{"compound": "LaPd2SbP", "space_group": "P4/nmm, No. 129", "method": "DFT-r2SCAN", "shortest Pd–P bond length [Å]": 2.45, "shortest Pd–Sb bond length [Å]": 2.66, "shortest La–P bond length [Å]": 3.22}
{"compound": "rubidium thallium neptunium selenide RbTl3Np2Se6", "space_group": "C2/m, No. 12", "method": "r2SCAN+rVV10", "shortest Np–Se bond length [Å]": 2.65, "shortest Tl–Se bond length [Å]": 3.08, "shortest Rb–Se bond length [Å]": 3.28}
{"compound": "gadolinium rhenium carbide Gd2ReC2", "space_group": "Pnma, No. 62", "method": "DFT-r2SCAN", "shortest Re–C bond length [Å]": 1.91, "shortest Gd–C bond length [Å]": 2.53}
{"compound": "beta-Pb3V2O8", "method": "DFT-r2SCAN", "shortest V–O bond length [Å]": 1.69, "shortest Pb–O bond length [Å]": 2.35}